Computed values

Formula	Symmetry	observed	Functional	Energy of formation [eV per atom]
Li4Ni3F12	P-1	-	r2SCAN+U	-2.5
Mn3NiN	P4/mmm	-	r2SCAN meta-GGA	-0.4
TlYF6	Amm2	-	r2SCAN meta-GGA	-3.2
In2TiTeO8	P2	-	r2SCAN meta-GGA	-2.0
Ca2Pd2Cd	Immm	-	r2SCAN meta-GGA	-0.7
Ni3Sn	Pmmn	Ni3Sn (LT, P63/mmc): formation enthalpy = -0.243 eV/atom (298 K)	r2SCAN meta-GGA	-0.1
Mn2(SeO3)(SeO4)	R3	-	r2SCAN+U+rVV10	-1.3
CsTlSe2	I4/mcm	-	r2SCAN+rVV10	-0.8
Na5Co3Mn2O10	C2/m	-	r2SCAN meta-GGA	-1.7
KBe4As3	P4/mmm	-	r2SCAN+rVV10	-0.4
CoZn	Pm-3m	-	DFT (PBE)	0.0
NdSmO3	Cmc2_1	-	r2SCAN meta-GGA	-3.6